crystal & system & functional & remark & result \\
\hline
clean W(110) single-crystal surface & ordered monolayer of the phosphonic acid C10H6F17O3P (R-PO(OH)2 → RPO3H* + ½ H2, R = 1H,1H,2H,2H-perfluorodecyl), 3.54 molecules per nm², 1 per cell & r2SCAN+rVV10 on rev-vdW-DF2 geometries & not checked against measurements & reaction energy per molecule (from the uncoated surface and the gas, negative if favourable) -3.45 eV; work function of the uncoated surface 5.01 eV \\
clean Cu(111) single-crystal surface & ordered monolayer of the sulfonic acid C12H26O3S (R-SO3H → RSO3* + ½ H2, R = dodecyl), 4.55 molecules per nm², 1 per cell & optB88-vdW on rev-vdW-DF2 geometries & not checked against measurements & reaction energy per molecule (from the uncoated surface and the gas, negative if favourable) -2.48 eV \\
TiO$_{2}$(101) (anatase, clean surface) & ordered monolayer of the phosphonic acid C8H19O3P (R-PO(OH)2 → RPO3H* + H*, R = octyl, H* on a surface anion), 3.45 molecules per nm², 2 per cell & BEEF-vdW on rev-vdW-DF2 geometries & not checked against measurements & reaction energy per molecule (from the uncoated surface and the gas, negative if favourable) -2.16 eV \\
hydroxylated α-Al2O3(0001), with 15.3 bridging OH per nm² & ordered monolayer of the aminosilane C14H16F17NSi (O-H* + R-SiMe2(NMe2) → O-SiMe2R* + HNMe2, R = 1H,1H,2H,2H-perfluorodecyl), 2.56 molecules per nm², 2 per cell & rev-vdW-DF2 & not checked against measurements & reaction energy per molecule (from the uncoated surface and the gas, negative if favourable) -0.93 eV; reaction energy per area (from the uncoated surface and the gas, negative if favourable) -2.4 eV/nm² \\
bare monoclinic HfO2(001) & ordered monolayer of the carboxylic acid C11H5F17O2 (R-COOH → RCOO* + H*, R = 1H,1H,2H,2H-perfluorodecyl, H* on a surface anion), 2.53 molecules per nm², 2 per cell & r2SCAN+rVV10 on rev-vdW-DF2 geometries & not checked against measurements; includes a rearrangement of the surface & reaction energy per molecule (from the uncoated surface and the gas, negative if favourable) -3.78 eV \\
bare Mo(110) & ordered monolayer of the carboxylic acid C12H24O2 (R-COOH → RCOO* + ½ H2, R = undecyl), 3.58 molecules per nm², 1 per cell & r2SCAN+rVV10 on rev-vdW-DF2 geometries & not checked against measurements; a carboxylate has bent over, and binds through its carbon too & reaction energy per molecule (from the uncoated surface and the gas, negative if favourable) -3.40 eV \\